Calculated properties

Task: estimate the LDA (VWN) result for Pd2GdSi2 (I4/mmm, tetragonal) (uniaxial [001] strain of -4.5%).
Answer: net moment 1.41 μB/atom

Task: estimate the DFT-r2SCAN result for FeCuBa2O3S (P4/nmm, tetragonal) ((100)-plane biaxial strain: -3.6%).
Answer: net moment 0.61 μB/atom

Task: estimate the DFT-HSE06 result for NbHf2VO8 (Cmm2, orthorhombic).
Answer: net moment 0.17 μB/atom

Q: What does HSE06+D3(BJ) give for ErSeI (Pmmn, orthorhombic) (+1% biaxial strain in (001), no Poisson relaxation) (remark: not the ground state)?
A: The net moment is 1.00 μB/atom.

Task: estimate the optB86b-vdW+U result for CrO3 (chromium trioxide) (Pm-3m, cubic) (remark: not the ground state).
Answer: net moment 0.17 μB/atom

Task: estimate the DFT-PBEsol result for Ni9CoFe2 (P4/mmm, tetragonal).
Answer: net moment 1.04 μB/atom

Q: What does DFT (LDA) give for MnCuRbTe2 (I-4m2, tetragonal) (uniaxial [001] strain of +1.2%)?
A: The net moment is 1.00 μB/atom.

Q: What does DFT-PBEsol give for RuCo4Ni5 (P3m1)?
A: The net moment is 0.90 μB/atom.